Computed values

Task: estimate the LDA on r2SCAN geometries result for 1/3[1-100](0001) slip in Re (P6_3/mmc, No. 194) (ε_∥ = +2% (biaxial, in-plane, tension positive)) (remark: not checked against measurements).
Answer: unstable stacking energy, atoms relaxed only perpendicular to the fault plane 709 mJ/m² and generalized stacking fault energy (GSFE) at the end of the slip path, relaxed only normal to the fault plane 233 mJ/m²

Q: What does PBEsol on r2SCAN geometries give for 1/3[-12-10](10-10) slip in BN (P6_3mc, No. 186) (short-spacing cut, adjacent atomic layers separated by 0.73 Å) (remark: not checked against measurements)?
A: The unstable stacking-fault energy, also relaxed sideways is 3409 mJ/m².

Task: estimate the HSE06 on r2SCAN geometries result for 1/2[1-10](111) slip in CdTe (F-43m, No. 216) (shuffle-type slip, 10×10²⁰ h⁺/cm³ of free carriers) (remark: not checked against measurements).
Answer: unstable stacking-fault energy, also relaxed sideways 426 mJ/m²

Q: What does DFT (r2SCAN) give for glide by [100] on the (001) slip plane of NiSi2 (Fm-3m, No. 225) (interlayer distance across the slip plane: 1.35 Å) (remark: not checked against measurements)?
A: The unstable stacking-fault energy, also relaxed sideways is 1595 mJ/m² and the normalised shear displacement at the peak of the γ-line, relaxed laterally and along the normal is 0.38.